Computed values

Task: estimate the PET-OMat-S (machine-learned potential) result for CuPdLa$_2$Ge$_2$ (space group P$\bar{6}$m2).
Answer: shear modulus (Hill average) 25.57 GPa, Young's modulus (Hill average) 68.93 GPa, elastic constant C11 126.9 GPa, elastic constant C12 73.54 GPa, elastic constant C13 56.74 GPa and elastic constant C33 80.55 GPa

Q: What does DFT (PBEsol) give for chalcopyrite AlAgTe$_2$?
A: The shear modulus (Hill average) is 17.58 GPa, the Young's modulus (Hill average) is 47.21 GPa, the elastic constant C11 is 66.19 GPa, the elastic constant C12 is 42.24 GPa and the elastic constant C13 is 42.94 GPa.

Task: estimate the DFT (r2SCAN) result for AgCuY$_2$O$_4$ (space group P$\bar{6}$m2).
Answer: shear modulus (Hill average) 33.02 GPa, Young's modulus (Hill average) 90.80 GPa, elastic constant C11 183.6 GPa, elastic constant C12 65.52 GPa and elastic constant C13 84.92 GPa

Task: estimate the PET-OMat-S (machine-learned potential) result for CsBiSe$_2$ (space group R$\bar{3}$m) (fixed SmCsSe$_2$ cell).
Answer: shear modulus (Hill average) 15.51 GPa, Young's modulus (Hill average) 40.18 GPa, elastic constant C11 56.87 GPa, elastic constant C12 16.09 GPa, elastic constant C13 23.80 GPa and elastic constant C33 53.43 GPa

Q: What does PET-MAD-S 1.6 (machine-learned potential) give for Mg2RhAl3 (space group R-3m)?
A: The shear modulus (Hill average) is 62.92 GPa, the Young's modulus (Hill average) is 152.1 GPa, the elastic constant C11 is 160.0 GPa, the elastic constant C12 is 46.52 GPa, the elastic constant C13 is 40.88 GPa and the elastic constant C33 is 211.9 GPa.

Task: estimate the SevenNet-l3i5+D3(BJ) (machine-learned potential) result for CuLaF$_6$ (space group R$\bar{3}$m).
Answer: shear modulus (Hill average) 9.81 GPa, Young's modulus (Hill average) 28.52 GPa, elastic constant C11 112.0 GPa, elastic constant C12 108.9 GPa, elastic constant C13 73.05 GPa and elastic constant C33 189.9 GPa

Task: estimate the PET-MAD-S 1.6 (machine-learned potential) result for Al7As3Sb4 (space group R3).
Answer: shear modulus (Hill average) 32.57 GPa, Young's modulus (Hill average) 82.04 GPa, elastic constant C11 106.1 GPa, elastic constant C12 35.35 GPa, elastic constant C13 28.55 GPa and elastic constant C33 114.8 GPa

Q: What does r²SCAN+D3(BJ) give for Zr$_2$HfS$_6$ (space group P$\bar{3}$1m) (fixed HfTi$_2$S$_6$ cell)?
A: The shear modulus (Hill average) is 37.63 GPa, the Young's modulus (Hill average) is 94.81 GPa, the elastic constant C11 is 195.2 GPa, the elastic constant C12 is 51.67 GPa and the elastic constant C13 is 21.62 GPa.

Task: estimate the GFN1-xTB (tight binding) result for InGa4AlN6 (space group P3).
Answer: shear modulus (Hill average) 45.96 GPa, Young's modulus (Hill average) 118.8 GPa, elastic constant C11 162.0 GPa, elastic constant C12 66.68 GPa, elastic constant C13 53.23 GPa and elastic constant C33 189.2 GPa

Q: What does PET-MAD-S 1.6 (machine-learned potential) give for WMo2TaO8 (space group P2/m)?
A: The shear modulus (Hill average) is 118.0 GPa, the Young's modulus (Hill average) is 308.4 GPa, the Poisson's ratio (Hill average) is 0.307, the longitudinal speed of sound in a polycrystal is 7.073 km/s, the transverse speed of sound in a polycrystal is 3.736 km/s and the elastic Debye temperature is 555.6 K.

Task: estimate the SevenNet-l3i5 (machine-learned potential) result for Ta$_2$TiW$_2$C$_5$ (space group R3m).
Answer: shear modulus (Hill average) 114.8 GPa, Young's modulus (Hill average) 305.3 GPa, elastic constant C11 458.7 GPa, elastic constant C12 214.3 GPa, elastic constant C13 241.2 GPa and elastic constant C33 392.7 GPa

Q: What does DFT (PBEsol) give for ordered ScAs$_{0.75}$P$_{0.25}$ (space group Pm$\bar{3}$m)?
A: The shear modulus (Hill average) is 59.31 GPa, the Young's modulus (Hill average) is 147.3 GPa, the elastic constant C11 is 219.0 GPa, the elastic constant C12 is 33.47 GPa, the elastic constant C44 is 43.62 GPa and the Poisson's ratio (Hill average) is 0.242.

Task: estimate the DFT (r2SCAN) result for Rh$_2$MgS$_4$ (space group Fd$\bar{3}$m) (fixed MnRh$_2$S$_4$ cell).
Answer: shear modulus (Hill average) 36.50 GPa, Young's modulus (Hill average) 99.65 GPa, elastic constant C11 155.0 GPa, elastic constant C12 107.1 GPa and elastic constant C44 48.40 GPa

Q: What does PET-MAD-S 1.6 (machine-learned potential) give for Ga$_2$Pd$_9$Hf (space group P4/mmm) (fixed HfPd$_9$Sn$_2$ cell)?
A: The shear modulus (Hill average) is 46.19 GPa, the Young's modulus (Hill average) is 122.4 GPa, the elastic constant C11 is 166.2 GPa, the elastic constant C12 is 99.38 GPa, the elastic constant C13 is 91.42 GPa and the elastic constant C33 is 150.8 GPa.

Task: estimate the PET-OMat-S (machine-learned potential) result for Zr2BP (space group Cmcm).
Answer: shear modulus (Hill average) 65.72 GPa, Young's modulus (Hill average) 168.3 GPa, Poisson's ratio (Hill average) 0.281, longitudinal speed of sound in a polycrystal 6.156 km/s, transverse speed of sound in a polycrystal 3.400 km/s and elastic Debye temperature 444.2 K

Q: What does PET-OMAD-S (machine-learned potential) give for NbSc$_2$Sb (space group Ama2)?
A: The shear modulus (Hill average) is 25.59 GPa, the Young's modulus (Hill average) is 70.00 GPa, the Poisson's ratio (Hill average) is 0.368, the longitudinal speed of sound in a polycrystal is 4.406 km/s, the transverse speed of sound in a polycrystal is 2.016 km/s and the elastic Debye temperature is 248.9 K.